With DFT-r2SCAN, we obtain for monoclinic AgZrO(AsO4) (space group C2/c) a valence-band separation Ev1 − Ev2 of 0.05 eV.
Calculations on Ba2LaGaSe5 (space group Cmc21) with r²SCAN+rVV10 yield a valence-band separation Ev1 − Ev2 of 0.00 eV.
With DFT-r2SCAN, we obtain for monoclinic CaPO3 (space group P21/c) a valence-band separation Ev1 − Ev2 of 0.35 eV.
With r²SCAN+rVV10, we obtain for NaLiTl2I4 (space group P2/m) a valence-band separation Ev1 − Ev2 of 0.76 eV.
Calculations on orthorhombic GaAlP2S8 (space group P222) with r²SCAN+rVV10 yield a valence-band separation Ev1 − Ev2 of 0.60 eV.
With DFT-r2SCAN, we obtain for tetragonal strontium scandium oxide (Sr2Sc2O5) (space group P4/mmm) a valence-band separation Ev1 − Ev2 of 0.13 eV.
With DFT-r2SCAN, we obtain for KYAs2O7 (space group C2) a valence-band separation Ev1 − Ev2 of 0.01 eV.
With DFT-r2SCAN, we obtain for rhombohedral Cs2RaP2O6 (space group R-3m) a valence-band separation Ev1 − Ev2 of 0.61 eV.